Computed values

DFT (PBEsol) gives the (11 -1 1) surface of nickel in Fm-3m (non-reconstructed, misoriented from the (100) plane) (remark: not checked against measurements) a surface energy of 2.7 J/m2.
r2SCAN on r2SCAN+rVV10 geometries gives a C atom (in a molecule with no bond to the surface; bonded to H and 2 C; one of 5 alike) of intact adsorbed aniline on Ru(0001) surface with a monolayer of hydrogen adsorbed at fcc hollow sites (surface coverage 0.99 nm⁻²) a Bader charge of C (ground state) of 0.06 e, a Bader charge of C (with the core hole, counting its charge) of -1.25 e, an adsorbate's gain of Bader electrons with the core hole (which overstates the charge transfer) of 0.37 and a range of the initial-state C 1s shifts over the like atoms (highest less lowest) of 0.25 eV.
DFT (LDA) predicts that zinc-blende-type AlN alloyed with Be and Zr at cation fractions of 8.33% and 8.33%, respectively (stress-free, Al40Be4Zr4N48 SQS supercell, one configuration) (remark: not checked against measurements) has a lattice constant a of 4.363 Å.
hybrid DFT (HSE06) gives a complex of Ca substituting for Al and a Cu interstitial defect in alpha-alumina in R-3c (charge +1, spin 1/2, about C1 symmetry, nucleus: Ca with 6 O at 2.06 to 2.31 Å, part of the defect, 3.86 Å from the atom with the most spin) (remark: the isotropic part lacks core polarization) a principal ⁴³Ca hyperfine value (smallest in size) of -0.54 MHz, a principal ⁴³Ca hyperfine value (middle in size) of -0.58 MHz and a principal ⁴³Ca hyperfine value (largest in size) of -1.58 MHz.
PBEsol ΔSCF on r2SCAN+rVV10 geometries predicts that a Cl atom (bonded to Si) of intact adsorbed SiCl2 on Ir(111) (clean surface) (surface coverage 0.98 nm⁻²) (remark: not checked against measurements; at best metastable, as a reacted form is lower) has a core-level Cl 2p3/2 binding-energy shift (relative to Cl bonded to Si in gaseous SiCl2, after adding the adsorbate-free surface's work function) of -1.63 eV.
r2SCAN+rVV10 gives the band of the bend of OH bonded to Hf (2 modes per cell) at the reacting site before the step Hf-O-H* + Ti(OMe)4 → Hf-O-Ti(OMe)3* + MeOH (earlier: HfCl4 binds at O-H and loses Cl as HCl, then H2O replaces the grafted group's Cl with OH, releasing HCl (three times)) on α-cristobalite SiO2(101) with 4.9 single silanols per nm² (1.6 nm² cell) (remark: not checked against measurements; less sure, as it couples to atoms that were held) an infrared intensity (per cell, field normal to the surface) of 7.5 km/mol.
r2SCAN+rVV10 predicts that the band of the symmetric C-H stretch of CH3 bonded to N (6 modes per cell) at the reacting site after the step O-H* + Hf(NMe2)4 → O-Hf(NMe2)3* + HNMe2 on OH-functionalized 4H-SiC(0001) with one group per top-layer Si atom (1.0 nm² supercell) (remark: an idealized termination; the product may have lower forms) has a mean length of the stretching bonds of 1.102 Å and a Cartesian force constant between the bond's two atoms (along the bond) of 27.2 eV/Å².
rev-vdW-DF2 predicts that the band of the symmetric Hf-O stretch of O bonded to two Hf (one mode per cell) at the reacting site after the step O-H* + O-HfCl3* → (O)2HfCl2* + HCl (earlier: HfCl4 binds at O-H and loses Cl as HCl) on amorphous HfO2 surface carrying 6.7 × 10¹⁴ OH/cm² (1.2 nm² supercell) (remark: such values missed their lab check in r2SCAN+rVV10; one small patch, and a learned potential made the glass; the product may have lower forms) has a harmonic wavenumber of 598 cm-1.
HSE06 on r2SCAN geometries gives an O atom (bonded to 1 In and 2 Ga; 1.73 Å from the defect) at an O vacancy holding two H (charge +2; as one H on metal and a hydroxyl; the missing O was bonded to 1 In and 2 Ga; nearest metals Ga at 1.8 Å, In at 2.2 Å, Ga at 2.5 Å, Ga at 3.4 Å and Ga at 3.8 Å) in amorphous In-Ga-Zn oxide (In:Ga:Zn = 2:3:1) (remark: such values missed their lab check; a learned potential made the glass) a quadrupole coupling C_Q of ¹⁷O of -3.50 MHz.
DD-PBE0 on HSE06 geometries predicts that a complex of Y substituting for La and an O interstitial in hexagonal lanthanum oxide (charge -1, spin 1/2, about Cs symmetry, nucleus: La with 7 O at 2.38 to 2.84 Å, 3.55 Å from the atom with the most spin, mean of 2 alike) (remark: this charge is never the stable one; the isotropic part lacks core polarization) has an isotropic ¹³⁹La hyperfine coupling a of -11.1 MHz and an axial ¹³⁹La hyperfine coupling b (A∥ = a + 2b) of 1.26 MHz.
PBEsol at r2SCAN's lattice gives Nb on Zr's site next to Si on Zr's site in monoclinic ZrO2 in P21/c (charge 0, C1 symmetry, local vibrational mode: the 2nd highest of 2, mainly a stretch of O-Si) (remark: its lab check passed, but had no case like this) a harmonic wavenumber of 836 cm-1.
ωB97M-V/SMD//B3LYP-D4 gives the corner-site Si(OH)-Si bond of a Si10 cluster model of H-terminated Si(111), oxidized in water by a H2O2 + HF mixture (nonconcerted oxidation, 3 additional explicit H₂O, 1 M preformed etchant complex) (remark: this method missed its lab check) an electronic energy of the reactant complex relative to the separated reactants of -33.3 kJ/mol, an electronic energy of the first transition state relative to the separated reactants (Si-O forms and 3 H transfers) of 41.2 kJ/mol, an electronic energy of the intermediate relative to the separated reactants (adduct) of 30.2 kJ/mol, an electronic energy of the second transition state relative to the separated reactants (Si-O forms, Si-Si breaks, O-O breaks and 3 H transfers) of 55.8 kJ/mol and an electronic energy of the product complex relative to the separated reactants of -541.3 kJ/mol.
hybrid DFT (HSE06) gives oxygen-vacancy–fluorine complex near the interface of an amorphous HfO2 film on amorphous SiO2 (within non-crystalline HfO2, 2.7 Å from interface no. 1) (remark: one site in one model; includes a wider rearrangement of the stack; a lower structure may be missing; not checked against measurements) a passivation reaction energy (negative if exothermic) exchanging atoms with F2 molecules (Fermi level at mid-gap of amorphous HfO2) of -4.51 eV and a passivation reaction energy (negative if exothermic) from HF, releasing 1/2 H2 (Fermi level at mid-gap of amorphous HfO2) of -1.60 eV.
DFT (r2SCAN) predicts that a Ga atom (bonded to 5 O at 1.90 to 1.98 Å) in In-Ga-Zn oxide (amorphous, 1:3:6 metal atomic ratio) (pristine, quenched model 6) (remark: such values missed their lab check; a learned potential made the glass) has a quadrupole coupling C_Q of ⁷¹Ga of 7.5 MHz and a field-gradient asymmetry η of 0.49.
B2GP-PLYP-D3(BJ)//ωB97X-D3(BJ) predicts that the gas-phase dissociative electron attachment e⁻ + Te(OiPr)2 → Te(OiPr) + OiPr⁻ (remark: not checked against measurements) has a thermochemical threshold energy at 0 K of 0.71 eV.
hybrid DFT (HSE06) predicts that a complex of Ca substituting for Ga and Mn substituting for Ga in wurtzite gallium nitride in P63mc (charge -1, spin 2, about Cs symmetry, nucleus: Ga with 4 N at 1.91 to 1.97 Å, 3.22 Å from the atom with the most spin, mean of 2 alike) (remark: the isotropic part lacks core polarization) has a principal ⁶⁹Ga hyperfine value (smallest in size) of 22.8 MHz, a principal ⁶⁹Ga hyperfine value (middle in size) of 23.3 MHz and a principal ⁶⁹Ga hyperfine value (largest in size) of 27.8 MHz.